Calculated properties

- (111) surface of silicon with every outermost atom terminated by a single hydrogen atom, etch step (*Si)GeH2F + HF(g) + H2O(g) → *SiH + GeH2F2(g) + H2O(g) (HF breaking the last Ge-Si back bond, with H2O as the proton's relay), 1.15 nm² cell: transition-state theory on HSE06-D3(BJ)//r²SCAN+rVV10 with a ωB97M-V cluster correction (remark: r2SCAN+rVV10 missed its lab check on barriers) log base 10 of the per-second reaction rate constant of the adsorbed species at 25 °C -24.8, log base 10 of the per-second reaction rate constant of the adsorbed species at 250 °C -9.7, log base 10 of the per-second reaction rate constant of the adsorbed species at 600 °C -1.7